Computed values

amorphous form of InGaZnO4, O atom (bonded to 4 Zn at 1.96 to 2.00 Å), quenched, defect-free, sample ID 8 / r2SCAN with semicore states (remark: such values missed their lab check; a learned potential made the glass) / quadrupole coupling C_Q of ¹⁷O: 1.59 MHz
the gas-phase dissociative ionization e⁻ + AsH2(OtBu) → AsH2⁺ + OtBu + 2 e⁻ / PBE0-D3(BJ)//ωB97X-D3(BJ) (remark: not checked against measurements) / thermochemical threshold energy at 0 K: 12.16 eV
gas-phase dissociative electron attachment e⁻ + SiMe2(OMe)2 → SiMe(OMe)2⁻ + CH3 / B2GP-PLYP-D3(BJ)//ωB97X-D3(BJ) (remark: not checked against measurements) / thermochemical threshold energy at 0 K: 2.95 eV
polar orthorhombic (Pca21) Hf0.5Zr0.5O2 with Ta on 3.12% of the cation sites and N on 1.56% of the anion sites, stress-free, one quasi-random Zr16Hf15TaO63N cell / HSE06 hybrid DFT (remark: not checked against measurements) / mean optical permittivity: 4.63
AlEt3 adsorbed on hydroxylated monoclinic HfO2(-111), with 2.3 terminal OH, 2.3 bridging OH and 2.3 H2O per nm², molecularly adsorbed at 0.76 per nm² / r2SCAN+rVV10 (remark: a bond of the surface opens) / net Bader charge on the adsorbate: 0.06 e / vacuum level shift on adsorption: 0.27 eV
amorphous SiBCN with 8 at.% H (Si28B24N54C8H10 model), reaction Si-C + HBr → Si-Br + H-C of one molecule with one Si-C bond, average of 2 typical bonds / r2SCAN on r2SCAN+rVV10 geometries (remark: the same calculation in r2SCAN+rVV10 missed its lab check on reaction energies; the glass is a bond-switching model; this glass's gap and easiest reactions may be those of defects; many such bonds gave no path) / reaction energy (from the free gas and the empty glass, negative if favourable): -0.48 eV
H3PO4-facilitated splitting of the Si–N linkage of Si(NH2)3-NH2 (a molecular model of silicon nitride) by water in aqueous media, 3 extra explicit H2O, [etchant] = 1 M, associative pathway / PBE0-D3(BJ)/SMD//B3LYP-D4 (remark: this method missed its lab check; ωB97M-V's Si-N barriers are far below those from measured etch rates) / Gibbs energy barrier at 25 °C (largest rise from the reactants or any minimum reached first): 39.1 kJ/mol / log10 of the Eyring rate per bond in s⁻¹ (25 °C, 1 mol/L of etchant): 5.9
gas-phase dissociation Rh(EtCp)(cod)⁺ → Rh(EtCp) + cod⁺, cod: 1,5-cyclooctadiene / ωB97M-V//ωB97X-D3(BJ) (remark: not checked against measurements) / dissociation energy at 0 K: 5.64 eV
the gas-phase dissociation NbO2⁻ → NbO + O⁻ / ωB97M-V//ωB97X-D3(BJ) (remark: not checked against measurements; unsure, as CCSD(T) disagrees; spin-contaminated) / dissociation energy at 0 K: 6.66 eV
the gas-phase reaction Te(SiMe3)2 + NH3 → Te(SiMe3)(NH2) + SiHMe3 / PBE0-D3(BJ) (remark: not checked against measurements) / reaction enthalpy at 298 K: 141.9 kJ/mol / reaction entropy at 298 K and 1 bar: 29 J/(mol K)
Cu (111), bare, reaction Hf(NEtMe)4 → C12H31HfN4* + H* (by C-H scission; Hf(NEtMe)4 = tetrakis(ethylmethylamido)hafnium) at a full inhibitor layer of butanethiol (bound by BuSH → C4H9S* + ½ H2; 6.1 per nm²), 1.48 nm² periodic slab model / r2SCAN+rVV10 (remark: not checked against measurements; a surface atom is drawn up, over an unknown barrier; from a constrained structure, not a true saddle) / transition-state energy (relative to the separated reactants): 2.87 eV / activation barrier (from the adsorbed state): 3.45 eV / shift of the transition-state energy by the inhibitor (inhibited less uninhibited surface, each at its best site): 4.20 eV
cubic BAs (space group F-43m), C on B's site, charge +1, no free-carrier scattering, 1e20 defects/cm³ / r2SCAN + T-matrix and Boltzmann transport (remark: this method missed its lab check on dopants that give free carriers) / lattice thermal conductivity at 300 K (free paths limited by boundaries to 20 nm): 23.9 W/(m K) / lattice thermal conductivity at 300 K (free paths limited by boundaries to 100 nm): 98.5 W/(m K) / lattice thermal conductivity at 300 K (free paths limited by boundaries to 1000 nm): 393 W/(m K)
interstitial C at the Σ11 (113)[1-10] symmetric tilt grain boundary in L12 Al3Sc, Γ = 1/1.11 atoms/nm² / DFT (PBEsol) (remark: not checked against measurements) / segregation energy from an interstitial site in bulk Al3Sc (negative if bound) (most stable site): -0.41 eV
loss of one I atom from adsorbed TiI3 to the surface, forming TiI2* and I*, on Si-terminated TiSi2 (C54) (111) / r2SCAN+rVV10//rev-vdW-DF2 (remark: this method puts whole depositions too far uphill) / reaction energy (each species adsorbed separately): 0.16 eV
amorphous Ga-Zn oxide (Ga:Zn = 2:1), O atom (bonded to 4 Ga; to 3 Ga without the defect; 2.56 Å from the defect) at interstitial H (charge -1; as a hydroxyl; nearest metals Ga at 2.5 Å, Ga at 2.5 Å, Zn at 2.9 Å, Ga at 3.0 Å and Ga at 3.2 Å) / LAK on r2SCAN geometries (remark: such values missed their lab check; a learned potential made the glass; metals trap two of the electrons, and in HSE06 such forms are almost never as stable as charge +1; includes a lasting rearrangement of the glass) / quadrupole coupling C_Q of ¹⁷O: -2.34 MHz
alpha-quartz GeO2, As_Ge, best-case growth conditions for incorporation, μ_As = -1.32 eV and μ_Ge = -2.83 eV with the elemental standard states as zero / r2SCAN with HSE06 band edges (remark: not checked against measurements) / formation energy with Fermi level at valence band top (charge +1): -2.94 eV / formation energy with Fermi level at valence band top (charge 0): 1.55 eV / formation energy with Fermi level at valence band top (charge -1): 5.41 eV / formation energy with Fermi level in mid gap: -0.20 eV
dissociative (e,2e) ionization of gas-phase Zn(SiH3)2 to SiH3⁺ and neutral Zn(SiH3) / B2GP-PLYP-D3(BJ)//ωB97X-D3(BJ) (remark: not checked against measurements) / thermochemical threshold energy at 0 K: 10.80 eV
4H-SiC, Hf_Si, 4H polytype, charge 0, on the Si site with 4 C at 1.88 to 1.89 Å, atom: C with 3 Si at 1.85 Å and 1 Hf at 2.09 Å, 2.1 Å from the defect / PBEsol ΔSCF on r2SCAN geometries (remark: such values missed their lab check) / core-level C 1s binding-energy shift (relative to the same site in the perfect crystal): -0.58 eV / core-level C 1s binding-energy shift (relative to the mean over C's sites in the perfect crystal): -0.60 eV
bare monoclinic HfO2(-111), reaction Hf(CH3COO)4* + 4 H* (on O) → Hf vacancy holding 4 H + Hf(CH3COO)4(g) at a top Hf atom (originally bonded to 6 O), 1.31 nm² cell / RPBE//r2SCAN+rVV10 (remark: not checked against measurements; a state may be metastable; crowded by its periodic images; the last uptake includes an O atom's return to its site) / desorption energy of the etch product: 2.00 eV
a (100) superlattice of rutile TiO2 and SnO2, 3 and 3 cation planes in turn, stress-free / DFT-LDA (remark: not checked against measurements) / energy relative to 0.5 rutile TiO2 + 0.5 rutile SnO2: 78.1 meV per formula unit
amorphous Al2O3 surface bearing 7.2 OH groups per nm², MoCl5 adsorbed on a full inhibitor layer of hexanethiol (bound by HexSH + OH* → C6H13S* + H2O; 4.5 per nm²), surface cell area 1.11 nm², p = 10 Pa / transition-state theory on optB88-vdW//r2SCAN+rVV10 (remark: not checked against measurements; one patch of a glass that a learned potential made; the adsorbed precursor has a lower state, perhaps behind a barrier; the slab has a lower form; with estimated vibrations) / log10 of the equilibrium fractional coverage by the intact molecule, ignoring reactions (400 °C): -8.2
polar orthorhombic HfO2 containing Zr on 75% of the cation sites in a planar arrangement, adjacent cation planes normal to the b axis being filled in turn, polarization flipped uniformly in a stress-free Zr24Hf8O64 cell, polar layers and nonpolar spacers trading roles / r2SCAN+rVV10 (remark: not checked against measurements) / energy of the reversed state relative to the start, with the dopants left in place: 0.0 meV per formula unit / spontaneous polarization (half the charge switched along c): 53.8 μC/cm²
gas-phase dissociative ionization e⁻ + Si(O)HMe → Si(O)Me⁺ + H + 2 e⁻ / B2GP-PLYP-D3(BJ)//ωB97X-D3(BJ) (remark: not checked against measurements) / thermochemical threshold energy at 0 K: 11.60 eV
Rh substituted at the Nb position in non-crystalline Ni60Nb40, average over sites / r2SCAN meta-GGA (remark: not checked against measurements; a learned potential made the glass; only 2 sites gave a value) / substitution energy (against bulk Rh and bulk Nb): -0.34 eV
gaseous MoCl3Br2, name: dibromotrichloromolybdenum / binary-encounter-Bethe (BEB) theory on Hartree-Fock orbitals with an ωB97M-V threshold (remark: not checked against measurements; its ionization threshold is unsure; Hartree-Fock's electronic state may differ from DFT's) / electron-impact ionization rate coefficient (Maxwellian electrons, kT = 2 eV): 3.8e-16 m³/s / electron-impact ionization rate coefficient (Maxwellian electrons, kT = 3 eV): 3.6e-15 m³/s / electron-impact ionization rate coefficient (Maxwellian electrons, kT = 5 eV): 2.6e-14 m³/s / electron-impact ionization rate coefficient (Maxwellian electrons, kT = 10 eV): 1.4e-13 m³/s
SiO2(101) (α-cristobalite, 4.9 NH2/nm²), band of the rock of CH3 bonded to C (mixed with the rock of CH2 bonded to C and N; the 4th highest in wavenumber of 4 such; 2 modes per cell) at the reacting site after the step N-H* + Hf(NEtMe)4 → N-Hf(NEtMe)3* + HNEtMe, slab model with a cell area of 1.6 nm² / rev-vdW-DF2 (remark: not checked against measurements; one of several forms of this termination; the product may have lower forms) / infrared intensity (per cell, field normal to the surface): 0.9 km/mol
Pt_3 on clean TaC(100), energetically best mounded or standing shape / r2SCAN+rVV10 / shortest Pt-Pt distance within the cluster: 2.49 Å / shortest distance to a surface C atom: 1.98 Å / net Bader charge on the cluster: -1.15 e / net Hirshfeld spin moment on the cluster: 0.0 μB / adhesion energy against the free cluster frozen in this shape (positive if bound): 9.08 eV
migration of the Cl atom deeper into RuAl at its Al-terminated (100) surface, Cl coverage 1.4 atoms/nm², from the most stable surface site to the most stable subsurface site up to 2.15 Å deep / BEEF-vdW on rescaled rev-vdW-DF2 geometries (remark: not checked against measurements; a lower route may have been missed; the saddle leads to a state with a displaced host atom) / overall barrier (without zero-point energy): 7.80 eV
clean NiSi(010) (Pnma setting, b the shortest axis), C atom (in C4F5; bonded to 2 F and C, and to Si of the surface) of reacted hexafluorobutadiene (split into C4F5 (on Ni and Si) and F (on Si)), adsorbed at an areal density of 0.89/nm² / PBEsol ΔSCF on r2SCAN+rVV10 geometries (remark: not checked against measurements; the thin slab distorts; the surface is metastable, as it has a lower form; other products may be lower) / core-level C 1s binding-energy shift (relative to C bonded to 2 F and C in gaseous C4F6, after adding the adsorbate-free surface's work function): -3.53 eV
initially bare InP(110), after adsorbing 5.4 H per nm², 1.47 nm² cell / r2SCAN+rVV10 (remark: from a provisional projection) / mean ICOHP of the intact back bonds to In before the modification (surface P bonded to 1 H of the added atoms): -4.80 eV / mean ICOHP of the intact back bonds to In after the modification (surface P bonded to 1 H of the added atoms): -4.17 eV
amorphous 2:1:3 indium-gallium-zinc oxide, O atom (neighbours Zn at 1.85 Å (which has 3 O), Zn at 1.99 Å (4 O), In at 2.25 Å (6 O); 3.67 Å from the defect) at interstitial H (charge -1; as H on metal; nearest metals In at 1.8 Å, In at 2.5 Å, In at 2.9 Å, In at 3.2 Å and Zn at 3.3 Å) / LAK ΔSCF on r2SCAN geometries (remark: not checked against measurements; a learned potential made the glass; usually not the lowest form at this charge; without the cell's charged background, about 0.2 eV higher per unit of positive charge) / core-level O 1s binding-energy shift (relative to its element's mean in the defect-free film): -0.34 eV
Mo (110), bare, reaction MoCp2H2 → C10H11Mo* + H* (by C-H scission; MoCp2H2 = bis(cyclopentadienyl)dihydridomolybdenum) at a full inhibitor layer of butanethiol (bound by BuSH → C4H9S* + ½ H2; 5.9 per nm²), 1.54 nm² periodic slab model / rev-vdW-DF2//r2SCAN+rVV10 (remark: not checked against measurements; a structure isn't fully relaxed; from a constrained structure, not a true saddle; the inhibitors move aside, over an unknown barrier) / transition-state energy (relative to the separated reactants): 4.87 eV / activation barrier (from the adsorbed state): 5.22 eV / shift of the transition-state energy by the inhibitor (inhibited less uninhibited surface, each at its best site): 7.63 eV